Relaxed structures from a DFT study of TiSi2 (Fddd); C54 structure, axes b < a < c, in hydrostatic tension

They can include metastable forms, forms that only their symmetry keeps from distorting, and reference structures, such as a clean host or a free molecule. Many lattices were held, and may come from another functional.

The crystal (TiSi2), relaxed in r2SCAN with its hydrostatic tensile strain held at 0.8%:
{"group": "Fddd", "origin": 2, "cell": {"a": 4.821, "b": 8.315, "c": 8.565}, "sites": [["Si", "16f", 0.125, 0.2874, 0.125], ["Ti", "8b", 0.125, 0.125, 0.625]]}

The crystal (TiSi2), relaxed in r2SCAN with its hydrostatic tensile strain held at 2%:
{"group": "Fddd", "origin": 2, "cell": {"a": 4.88, "b": 8.438, "c": 8.64}, "sites": [["Si", "16f", 0.125, 0.287, 0.125], ["Ti", "8b", 0.125, 0.125, 0.625]]}

The crystal (TiSi2), relaxed in r2SCAN with its hydrostatic tensile strain held at 4%:
{"group": "Fddd", "origin": 2, "cell": {"a": 4.978, "b": 8.649, "c": 8.757}, "sites": [["Si", "16f", 0.125, 0.286, 0.125], ["Ti", "8b", 0.125, 0.125, 0.625]]}

The crystal (TiSi2), relaxed in r2SCAN with its hydrostatic tensile strain held at 6%:
{"group": "Fddd", "origin": 2, "cell": {"a": 5.074, "b": 8.869, "c": 8.87}, "sites": [["Si", "16f", 0.125, 0.285, 0.125], ["Ti", "8b", 0.125, 0.125, 0.625]]}

The crystal (TiSi2), relaxed in r2SCAN with its hydrostatic tensile strain held at 8%:
{"group": "Fddd", "origin": 2, "cell": {"a": 5.169, "b": 8.97, "c": 9.103}, "sites": [["Si", "16g", 0.125, 0.125, 0.4663], ["Ti", "8a", 0.125, 0.125, 0.125]]}

The crystal (TiSi2), relaxed in r2SCAN with its hydrostatic tensile strain held at 10%:
{"group": "Fddd", "origin": 2, "cell": {"a": 5.257, "b": 9.05, "c": 9.368}, "sites": [["Si", "16g", 0.125, 0.125, 0.4681], ["Ti", "8a", 0.125, 0.125, 0.125]]}

The crystal (TiSi2), relaxed in r2SCAN with its hydrostatic tensile strain held at 10.5%:
{"group": "Fddd", "origin": 2, "cell": {"a": 5.273, "b": 9.054, "c": 9.46}, "sites": [["Si", "16g", 0.125, 0.125, 0.4693], ["Ti", "8a", 0.125, 0.125, 0.125]]}

The crystal (TiSi2), relaxed in r2SCAN with its hydrostatic tensile strain held at 10.75%:
{"group": "Fddd", "origin": 2, "cell": {"a": 5.278, "b": 9.059, "c": 9.508}, "sites": [["Si", "16g", 0.125, 0.125, 0.4702], ["Ti", "8a", 0.125, 0.125, 0.125]]}

The crystal (TiSi2), relaxed in r2SCAN with its hydrostatic tensile strain held at 10.25%:
{"group": "Fddd", "origin": 2, "cell": {"a": 5.263, "b": 9.047, "c": 9.422}, "sites": [["Si", "16g", 0.125, 0.125, 0.469], ["Ti", "8a", 0.125, 0.125, 0.125]]}

The crystal (TiSi2), relaxed in r2SCAN with its hydrostatic tensile strain held at 10%:
{"group": "Fddd", "origin": 2, "cell": {"a": 4.885, "b": 8.711, "c": 10.337}, "sites": [["Si", "16g", 0.125, 0.125, 0.507], ["Ti", "8a", 0.125, 0.125, 0.125]]}

The crystal (TiSi2), relaxed in r2SCAN with its hydrostatic tensile strain held at 9.5%:
{"group": "Fddd", "origin": 2, "cell": {"a": 5.236, "b": 9.025, "c": 9.306}, "sites": [["Si", "16g", 0.125, 0.125, 0.4676], ["Ti", "8a", 0.125, 0.125, 0.125]]}

The crystal (TiSi2), relaxed in r2SCAN with its hydrostatic tensile strain held at 9.75%:
{"group": "Fddd", "origin": 2, "cell": {"a": 5.246, "b": 9.031, "c": 9.343}, "sites": [["Si", "16g", 0.125, 0.125, 0.4679], ["Ti", "8a", 0.125, 0.125, 0.125]]}

The crystal (TiSi2), relaxed in r2SCAN with its hydrostatic tensile strain held at 9.25%:
{"group": "Fddd", "origin": 2, "cell": {"a": 5.225, "b": 9.016, "c": 9.271}, "sites": [["Si", "16g", 0.125, 0.125, 0.4674], ["Ti", "8a", 0.125, 0.125, 0.125]]}

The crystal (TiSi2), relaxed in r2SCAN with its hydrostatic tensile strain held at 9%:
{"group": "Fddd", "origin": 2, "cell": {"a": 5.192, "b": 9.027, "c": 9.254}, "sites": [["Si", "16g", 0.125, 0.125, 0.4704], ["Ti", "8a", 0.125, 0.125, 0.125]]}

The crystal (TiSi2), relaxed in PBEsol with its hydrostatic tensile strain held at 0.8%:
{"group": "Fddd", "origin": 2, "cell": {"a": 4.803, "b": 8.263, "c": 8.552}, "sites": [["Si", "16f", 0.125, 0.2887, 0.125], ["Ti", "8b", 0.125, 0.125, 0.625]]}

The crystal (TiSi2), relaxed in PBEsol with its hydrostatic tensile strain held at 2%:
{"group": "Fddd", "origin": 2, "cell": {"a": 4.863, "b": 8.38, "c": 8.63}, "sites": [["Si", "16f", 0.125, 0.2886, 0.125], ["Ti", "8b", 0.125, 0.125, 0.625]]}

The crystal (TiSi2), relaxed in PBEsol with its hydrostatic tensile strain held at 4%:
{"group": "Fddd", "origin": 2, "cell": {"a": 4.963, "b": 8.58, "c": 8.753}, "sites": [["Si", "16f", 0.125, 0.2882, 0.125], ["Ti", "8b", 0.125, 0.125, 0.625]]}

The crystal (TiSi2), relaxed in PBEsol with its hydrostatic tensile strain held at 6%:
{"group": "Fddd", "origin": 2, "cell": {"a": 5.061, "b": 8.792, "c": 8.87}, "sites": [["Si", "16f", 0.125, 0.2879, 0.125], ["Ti", "8b", 0.125, 0.125, 0.625]]}

The crystal (TiSi2), relaxed in PBEsol with its hydrostatic tensile strain held at 8%:
{"group": "Fddd", "origin": 2, "cell": {"a": 5.164, "b": 8.971, "c": 9.008}, "sites": [["Si", "16g", 0.125, 0.125, 0.4623], ["Ti", "8a", 0.125, 0.125, 0.125]]}

The crystal (TiSi2), relaxed in PBEsol with its hydrostatic tensile strain held at 10%:
{"group": "Fddd", "origin": 2, "cell": {"a": 5.264, "b": 9.061, "c": 9.24}, "sites": [["Si", "16g", 0.125, 0.125, 0.4622], ["Ti", "8a", 0.125, 0.125, 0.125]]}

The crystal (TiSi2), relaxed in PBEsol with its hydrostatic tensile strain held at 12%:
{"group": "Fddd", "origin": 2, "cell": {"a": 5.411, "b": 9.009, "c": 9.529}, "sites": [["Si", "16g", 0.125, 0.125, 0.4536], ["Ti", "8a", 0.125, 0.125, 0.125]]}

The crystal (TiSi2), relaxed in PBEsol with its hydrostatic tensile strain held at 11%:
{"group": "Fddd", "origin": 2, "cell": {"a": 5.344, "b": 9.031, "c": 9.377}, "sites": [["Si", "16g", 0.125, 0.125, 0.4561], ["Ti", "8a", 0.125, 0.125, 0.125]]}

The crystal (TiSi2), relaxed in PBEsol with its hydrostatic tensile strain held at 16%:
{"group": "Fddd", "origin": 2, "cell": {"a": 5.654, "b": 9.062, "c": 10.043}, "sites": [["Si", "16g", 0.125, 0.125, 0.4442], ["Ti", "8a", 0.125, 0.125, 0.125]]}

The crystal (TiSi2), relaxed in PBEsol with its hydrostatic tensile strain held at 18%:
{"group": "Fddd", "origin": 2, "cell": {"a": 5.768, "b": 9.073, "c": 10.327}, "sites": [["Si", "16g", 0.125, 0.125, 0.4405], ["Ti", "8a", 0.125, 0.125, 0.125]]}

The crystal (TiSi2), relaxed in PBEsol with its hydrostatic tensile strain held at 14%:
{"group": "Fddd", "origin": 2, "cell": {"a": 5.531, "b": 9.041, "c": 9.783}, "sites": [["Si", "16g", 0.125, 0.125, 0.4484], ["Ti", "8a", 0.125, 0.125, 0.125]]}

The crystal (TiSi2), relaxed in RPBE with its hydrostatic tensile strain held at 0.8%:
{"group": "Fddd", "origin": 2, "cell": {"a": 4.874, "b": 8.399, "c": 8.653}, "sites": [["Si", "16f", 0.125, 0.2875, 0.125], ["Ti", "8b", 0.125, 0.125, 0.625]]}

The crystal (TiSi2), relaxed in RPBE with its hydrostatic tensile strain held at 2%:
{"group": "Fddd", "origin": 2, "cell": {"a": 4.934, "b": 8.521, "c": 8.73}, "sites": [["Si", "16f", 0.125, 0.2872, 0.125], ["Ti", "8b", 0.125, 0.125, 0.625]]}

The crystal (TiSi2), relaxed in RPBE with its hydrostatic tensile strain held at 4%:
{"group": "Fddd", "origin": 2, "cell": {"a": 5.034, "b": 8.731, "c": 8.851}, "sites": [["Si", "16f", 0.125, 0.2863, 0.125], ["Ti", "8b", 0.125, 0.125, 0.625]]}

The crystal (TiSi2), relaxed in RPBE with its hydrostatic tensile strain held at 6%:
{"group": "Fddd", "origin": 2, "cell": {"a": 5.132, "b": 8.948, "c": 8.968}, "sites": [["Si", "16f", 0.125, 0.2855, 0.125], ["Ti", "8b", 0.125, 0.125, 0.625]]}

The crystal (TiSi2), relaxed in RPBE with its hydrostatic tensile strain held at 8%:
{"group": "Fddd", "origin": 2, "cell": {"a": 5.23, "b": 9.072, "c": 9.178}, "sites": [["Si", "16g", 0.125, 0.125, 0.4655], ["Ti", "8a", 0.125, 0.125, 0.125]]}

The crystal (TiSi2), relaxed in RPBE with its hydrostatic tensile strain held at 10%:
{"group": "Fddd", "origin": 2, "cell": {"a": 5.325, "b": 9.155, "c": 9.432}, "sites": [["Si", "16g", 0.125, 0.125, 0.4665], ["Ti", "8a", 0.125, 0.125, 0.125]]}

The crystal (TiSi2), relaxed in RPBE with its hydrostatic tensile strain held at 12%:
{"group": "Fddd", "origin": 2, "cell": {"a": 5.42, "b": 9.183, "c": 9.741}, "sites": [["Si", "16g", 0.125, 0.125, 0.467], ["Ti", "8a", 0.125, 0.125, 0.125]]}

The crystal (TiSi2), relaxed in RPBE with its hydrostatic tensile strain held at 12%:
{"group": "Fddd", "origin": 2, "cell": {"a": 5.499, "b": 9.064, "c": 9.719}, "sites": [["Si", "16g", 0.125, 0.125, 0.4528], ["Ti", "8a", 0.125, 0.125, 0.125]]}

The crystal (TiSi2), relaxed in RPBE with its hydrostatic tensile strain held at 11%:
{"group": "Fddd", "origin": 2, "cell": {"a": 5.373, "b": 9.166, "c": 9.589}, "sites": [["Si", "16g", 0.125, 0.125, 0.4666], ["Ti", "8a", 0.125, 0.125, 0.125]]}

The crystal (TiSi2), relaxed in RPBE with its hydrostatic tensile strain held at 16%:
{"group": "Fddd", "origin": 2, "cell": {"a": 5.707, "b": 9.097, "c": 10.329}, "sites": [["Si", "16g", 0.125, 0.125, 0.4456], ["Ti", "8a", 0.125, 0.125, 0.125]]}

The crystal (TiSi2), relaxed in RPBE with its hydrostatic tensile strain held at 11%:
{"group": "Fddd", "origin": 2, "cell": {"a": 5.436, "b": 9.059, "c": 9.584}, "sites": [["Si", "16g", 0.125, 0.125, 0.4551], ["Ti", "8a", 0.125, 0.125, 0.125]]}

The crystal (TiSi2), relaxed in RPBE with its hydrostatic tensile strain held at 10.5%:
{"group": "Fddd", "origin": 2, "cell": {"a": 5.349, "b": 9.154, "c": 9.516}, "sites": [["Si", "16g", 0.125, 0.125, 0.4665], ["Ti", "8a", 0.125, 0.125, 0.125]]}

The crystal (TiSi2), relaxed in RPBE with its hydrostatic tensile strain held at 10.5%:
{"group": "Fddd", "origin": 2, "cell": {"a": 5.398, "b": 9.074, "c": 9.51}, "sites": [["Si", "16g", 0.125, 0.125, 0.4574], ["Ti", "8a", 0.125, 0.125, 0.125]]}

The crystal (TiSi2), relaxed in RPBE with its hydrostatic tensile strain held at 10.25%:
{"group": "Fddd", "origin": 2, "cell": {"a": 5.337, "b": 9.148, "c": 9.481}, "sites": [["Si", "16g", 0.125, 0.125, 0.4664], ["Ti", "8a", 0.125, 0.125, 0.125]]}

The crystal (TiSi2), relaxed in RPBE with its hydrostatic tensile strain held at 18%:
{"group": "Fddd", "origin": 2, "cell": {"a": 5.796, "b": 9.069, "c": 10.702}, "sites": [["Si", "16g", 0.125, 0.125, 0.4429], ["Ti", "8a", 0.125, 0.125, 0.125]]}

The crystal (TiSi2), relaxed in RPBE with its hydrostatic tensile strain held at 10.25%:
{"group": "Fddd", "origin": 2, "cell": {"a": 5.381, "b": 9.073, "c": 9.477}, "sites": [["Si", "16g", 0.125, 0.125, 0.4585], ["Ti", "8a", 0.125, 0.125, 0.125]]}

The crystal (TiSi2), relaxed in RPBE with its hydrostatic tensile strain held at 14%:
{"group": "Fddd", "origin": 2, "cell": {"a": 5.607, "b": 9.081, "c": 10.016}, "sites": [["Si", "16g", 0.125, 0.125, 0.4491], ["Ti", "8a", 0.125, 0.125, 0.125]]}

The crystal (TiSi2), relaxed in RPBE with its hydrostatic tensile strain held at 9.51%:
{"group": "Fddd", "origin": 2, "cell": {"a": 5.302, "b": 9.126, "c": 9.378}, "sites": [["Si", "16g", 0.125, 0.125, 0.4661], ["Ti", "8a", 0.125, 0.125, 0.125]]}
